With SCAN, we obtain for Mg4LaAg (space group P4/mmm) a heat of formation of -0.15 eV atom⁻¹.
With HSE06 hybrid DFT, we obtain for SnGe5Se5Te (space group P3m1) (at 1.5 GPa) a volume of 23.7 A^3/atom.
Calculations on Cs$_{2}$KNaOAt$_{2}$ (space group Immm, #71) with SG4 (remark: doubtful) yield a direction-averaged optical dielectric constant of 3.537 and a static refractive index n(0) averaged over directions of 1.881.
Calculations on sodium lead sulfide (Na$_{2}$PbS$_{2}$) (space group P-3m1, #164) with DFT-LDA yield a calculated band gap of 1.48 eV.
With AM05, we obtain for calcium cadmium oxide (Ca$_{2}$CdO$_{3}$) (space group Immm, #71) a calculated band gap of 2.12 eV.
With TASK, we obtain for Sn$_{2}$GeS$_{5}$Se (space group P3m1, #156) (on the lattice of Sn2PtS5Se) a calculated min. direct gap of 1.482 eV.
Calculations on B19 TiPt (space group Pmma) (+1.5% uniaxial strain along [001]) with DFT (PBEsol) yield a wavenumber of the lowest-lying optical phonon at the Brillouin zone centre (negative if imaginary) of 67.95 1/cm.
Calculations on the Zr-Ta compound Zr$_{5}$Ta (space group P-62m, #189) (on the lattice of Ti5Ta) with r2SCAN meta-GGA (remark: doubtful) yield a mean density of states in a window of roughly ±0.2 eV centred on E$_{F}$ of 1.093 states/eV per atom.
With HSE06 hybrid DFT, we obtain for monoclinic barium carbonate (at 8 GPa) a calculated min. direct gap of 6.752 eV.
With RS-DDH, we obtain for Cs$_{2}$KZrOH$_{5}$ (space group I4mm, #107) a calculated min. direct gap of 5.172 eV.
Calculations on Li$_{2}$TeIBr$_{5}$ (space group Cm, #8) (-2% uniaxial strain along [100]) with HSE06+D3 yield a calculated band gap of 2.83 eV.
With HSE06 hybrid DFT, we obtain for ZnInGaSe2STe (space group P1) a volume of 27.2 A^3/atom.